Simulation summary

[TASK] tetragonal LaAl2Si2 (P4/mmm, No. 123) (remark: doubtful): density of states within about 0.2 eV of the Fermi level = 0.411 states/eV per atom
[r²SCAN] cubic RuLaRbCsO6 (F-43m, No. 216): density of states within about 0.2 eV of the Fermi level = 0.587 states/eV per atom
[GGA-PBEsol] cubic GaRhV6 (Pm-3, No. 200), -2.25% equibiaxial strain in (110), other strain components zero: density of states within about 0.2 eV of the Fermi level = 1.056 states/eV per atom, energy relative to the unstrained cell = 21.75 meV/atom, mean in-plane stress, positive in tension = -12.20 GPa
[r²SCAN+rVV10] rhombohedral Co2Ir2Ru3 (R-3m, No. 166): density of states within about 0.2 eV of the Fermi level = 1.068 states/eV per atom, spin polarisation near the Fermi level = -16.46 %, largest spin moment on one atom = 1.971 μB
[BLYP] trigonal In2AlN2P (P3m1, No. 156): density of states within about 0.2 eV of the Fermi level = 0.099 states/eV per atom
[r²SCAN] hexagonal MnAgS2 (P6_3/mmc, No. 194) (remark: doubtful: it relaxed to a cell whose proportions differ from the given one's by over 8%): density of states within about 0.2 eV of the Fermi level = 0.416 states/eV per atom, spin polarisation near the Fermi level = 100 %, largest spin moment on one atom = 3.911 μB
[OFR2] monoclinic BiSnAu (Cm, No. 8): density of states within about 0.2 eV of the Fermi level = 0.340 states/eV per atom, mean Fermi velocity = 7.331 10⁵ m/s
[r²SCAN] rhombohedral SnU (R-3m, No. 166), +2.4% uniaxial deformation along [0001], cell otherwise fixed: density of states within about 0.2 eV of the Fermi level = 1.292 states/eV per atom, spin polarisation near the Fermi level = 64.32 %, largest spin moment on one atom = 2.062 μB, energy relative to the unstrained cell = 8.111 meV/atom, uniaxial stress, positive in tension = 4.288 GPa
[GGA-PBEsol] epsilon-dititanium nitride (P4_2/mnm, No. 136), under biaxial strain of +1.2% in the (100) plane: density of states within about 0.2 eV of the Fermi level = 0.487 states/eV per atom, energy relative to the unstrained cell = 3.890 meV/atom, mean in-plane stress, positive in tension = 4.317 GPa
[rVV10] hexagonal Ni7Ge (P-6m2, No. 187): density of states within about 0.2 eV of the Fermi level = 1.605 states/eV per atom, spin polarisation near the Fermi level = -63.26 %, largest spin moment on one atom = 0.600 μB
[HSE] rhombohedral ordered Cd0.25Hg0.5Zn0.25Te (R3m, No. 160), lattice fixed to that of PbHg2ZnTe4: density of states within about 0.2 eV of the Fermi level = 0.406 states/eV per atom
[OFR2] PdO2F (C2221), -3% biaxial strain in the (010) plane: density of states within about 0.2 eV of the Fermi level = 0.471 states/eV per atom
[HSE] rhombohedral Mo2VC2 (R-3m, No. 166): density of states within about 0.2 eV of the Fermi level = 0.382 states/eV per atom
[HSE] tetragonal Cd2ZnTi (P4/mmm, No. 123), lattice fixed to that of TiZnIn2: density of states within about 0.2 eV of the Fermi level = 0.353 states/eV per atom, spin polarisation near the Fermi level = -35.02 %, largest spin moment on one atom = 1.697 μB
[vdW-DF-cx] monoclinic Ni2CoSe4 (C2/m, No. 12), under biaxial strain of +1% in the (010) plane: density of states within about 0.2 eV of the Fermi level = 0.658 states/eV per atom
[HSE] triclinic GaIn2Zn2Ge (P1, No. 1), under biaxial strain of +0.8% in the (001) plane (remark: doubtful: this method may have relaxed the cell to another structure than the given one): density of states within about 0.2 eV of the Fermi level = 0.312 states/eV per atom, energy relative to the unstrained cell = 0.764 meV/atom, mean in-plane stress, positive in tension = 0.705 GPa
[SCAN] cubic ordered CdTe0.75S0.25 (Pm-3m, No. 221): density of states within about 0.2 eV of the Fermi level = 0.395 states/eV per atom
[GGA-PBEsol] Pd3IrTe6 (Cm): density of states within about 0.2 eV of the Fermi level = 0.429 states/eV per atom
[HSE] trigonal Al2Cd2MgCa (P-3m1, No. 164), lattice fixed to that of CaMgZn2Al2: density of states within about 0.2 eV of the Fermi level = 0.265 states/eV per atom
[GGA-PBEsol] orthorhombic AlCu5AgRh (Pmm2, No. 25), sheared by +1.12% between the [010] and [001] axes: density of states within about 0.2 eV of the Fermi level = 0.406 states/eV per atom, energy relative to the unstrained cell = 0.255 meV/atom, shear stress = 0.573 GPa
[MS-B86bl] trigonal Ag3Pt4Ni (P3m1, No. 156): density of states within about 0.2 eV of the Fermi level = 0.792 states/eV per atom, spin polarisation near the Fermi level = 0.16 %
[HSE] tetragonal Mo8Nb (I4/mmm, No. 139), under biaxial strain of +1% in the (001) plane: density of states within about 0.2 eV of the Fermi level = 0.405 states/eV per atom
[WC] In2SnC (P63/mmc): density of states within about 0.2 eV of the Fermi level = 0.268 states/eV per atom
[BEEF-vdW] monoclinic Al4Pt2Mg3 (C2/m, No. 12): density of states within about 0.2 eV of the Fermi level = 0.304 states/eV per atom
[GGA-PBEsol] monoclinic TiCu2Sr2Se5 (C2/m, No. 12): density of states within about 0.2 eV of the Fermi level = 0.216 states/eV per atom
[r²SCAN] Tl2AgSb (Amm2): density of states within about 0.2 eV of the Fermi level = 0.305 states/eV per atom, mean Fermi velocity = 7.967 10⁵ m/s
[LDA] monoclinic Pt2Zr3Si4 (C2/m, No. 12), under biaxial strain of +1.5% in the (010) plane: density of states within about 0.2 eV of the Fermi level = 0.297 states/eV per atom, energy relative to the unstrained cell = 5.384 meV/atom, mean in-plane stress, positive in tension = 3.403 GPa
[vdW-DF] tetragonal ordered Tl2Se2.5Te0.5 (I4/m, No. 87), under 2 GPa pressure: density of states within about 0.2 eV of the Fermi level = 0.534 states/eV per atom
[WC] LuCuCoP2 (I-4m2): density of states within about 0.2 eV of the Fermi level = 0.302 states/eV per atom
[PBEsol+SOC] orthorhombic chromium ditelluride (CrTe2) (Pnnm, No. 58) (remark: not the ground state): density of states within about 0.2 eV of the Fermi level = 0.543 states/eV per atom, largest spin moment on one atom = 2.323 μB, largest orbital moment on one atom, in size = 0.005 μB
[r²SCAN] Cr3Re4 (I4/mmm), +1.5% shear strain between [100] and [001]: density of states within about 0.2 eV of the Fermi level = 0.964 states/eV per atom, energy relative to the unstrained cell = 1.366 meV/atom, shear stress = 2.215 GPa
[SCAN+rVV10] YbPd2Pt (P4/mmm): density of states within about 0.2 eV of the Fermi level = 0.881 states/eV per atom, mean Fermi velocity = 3.722 10⁵ m/s